Computed values

At the hybrid DFT (HSE06) level, AuInSn [P1̄] shows a theoretical energy band gap of 0.0 eV.
According to r2SCAN+rVV10, Rb₃Ce₃TiTe₈ [R3̄m] has a distance to the convex hull of 79 meV/atom, an E_coh of 4.12 eV/atom, a crystallographic density Dx of 4.79 g/cm^3 and a ΔEf with SOC of -1.412 eV/atom.
According to DFT (r2SCAN), HfTi₂P [Cmcm] has a V/N of 17 A^3/atom.
At the r2SCAN+rVV10 level, In4BiTe2 [C2/m] shows a reflectance at 450 nm of 52 %, a reflectance at 550 nm of 46 %, a reflectance at 633 nm of 48 % and a reflectance at 650 nm of 47 %.
At the hybrid DFT (HSE06) level, LiReO3 [R3c] shows a size of the largest magnetic moment inside any rhenium atomic sphere of 0.78 μB.
At the r2SCAN+rVV10 level, VTe₃ [Cmcm] (remark: metallic, and in good metals electrons carry most of the heat) shows a B/G ratio of 1.48, a longitudinal elastic wave velocity (vl) of 3.26 km s⁻¹, a transverse sound velocity of 1.94 km s⁻¹, an average elastic wave velocity vm of 2.15 km s⁻¹, a θD of 218 K and a minimum lattice thermal conductivity of 0.46 W/mK.
At the r2SCAN+rVV10 level, CS2 [Cmce] shows a theoretical energy band gap of 3.2 eV.
According to r2SCAN shifted to the HSE06 gap, CsSrNbO4 [P21/m] has an index of refraction along b at a wavelength of 589 nm of 1.71, a refractive index at 589 nm for light polarized nearly perpendicular to the ab plane of 1.73 and a refractive index n at 3° from [100] (λ = 589 nm) of 1.79.
According to DFT (r2SCAN), HfZr₂Zn₂ [P4/mbm] has a Zr quadrupolar coupling magnitude of 25.1 MHz, a highest-frequency Zr NQR line of 7.16 MHz, an electric field gradient (EFG) Vzz at zinc nuclei of 5.06 ×10²¹ V/m², a Zn quadrupolar asymmetry parameter ηQ of 0.05, a Zn quadrupolar coupling magnitude of 14.9 MHz and a highest-frequency Zn NQR line of 4.48 MHz.
According to hybrid DFT (HSE06), C₁₄H₈N₂O₈ [P1̄] has a theoretical direct gap Eg^dir of 3.57 eV and a theoretical band gap including spin-orbit coupling of 3.53 eV.
According to DFT (r2SCAN), CaLaCu₂O₅ [P4/mmm] has a worst-axis ρ0λ of 275 ×10⁻¹⁶ Ω m².
According to DFT (r2SCAN), ScZr3In4 [P4/mmm] has an Im ε_inter at ħω = 0.5 eV of 35, an Im ε_inter at ħω = 0.75 eV of 24, an Im ε_inter at ħω = 1 eV of 16, an Im ε_inter at ħω = 1.25 eV of 17, an Im ε_inter at ħω = 1.5 eV of 19 and an Im ε_inter at ħω = 2 eV of 16.